DFT results

PBEsol+D3 predicts that the (111) surface of Cu in Fm-3m (10.5 Å film) (remark: doubtful: it includes the strain energy of another functional's geometry) has a surface energy of 2.53 J/m². When Cu (Fm-3m) is measured, the mean surface energy is 1.67 J/m².
SevenNet-l3i5 (machine-learned potential) predicts that a Ge2 Ni1 Pd1(010) slab in Pmc21 (6.0 Å thick) has a surface energy of 1.34 J/m².
GGA-PBEsol predicts that an orthorhombic CsPbBr3(010) slab in Pnma (6.8 Å thick) has a surface energy of 0.19 J/m².
GGA-PBE predicts that the (11-20) surface of GaAlP2 in P3m1 (7.8 Å film) has a surface energy of 0.72 J/m².
GGA-PBE gives a Si4 Ta1 Ti1(010) slab in Amm2 (3.5 Å thick) (remark: doubtful: it includes the strain energy of another functional's geometry) a surface energy of 2.02 J/m².
LDA gives the (100) surface of WGeSi in I4mm (4.9 Å film) (remark: doubtful: it includes the strain energy of another functional's geometry) a surface energy of 2.48 J/m².
SevenNet-0 (machine-learned potential) gives a Ta(001) slab in Im-3m (6.6 Å thick) a surface energy of 2.73 J/m². In the lab, Ta (bcc, Im-3m) shows a mean surface energy of 2.8 J/m².
GGA-PBE predicts that a thortveitite-type Cd2V2O7(110) slab (11.1 Å thick) has a surface energy of 0.34 J/m².
r2SCAN+D4 predicts that an ordered Zn0.5Cd0.5O(110) slab in P4/mmm (4.5 Å thick) has a surface energy of 0.80 J/m².
GGA-PBEsol gives the (001) surface of IrSi in P213 (4.7 Å film) a surface energy of 1.57 J/m².
GGA-PBE gives a Ge1 N2 Zn1(11-20) slab in R3m (6.4 Å thick) a surface energy of 1.07 J/m².
PBE+D3(BJ) predicts that an ordered GaAs0.6Sb0.4(010) slab in Cm (4.2 Å thick) (remark: doubtful: it includes the strain energy of another functional's geometry) has a surface energy of 0.61 J/m².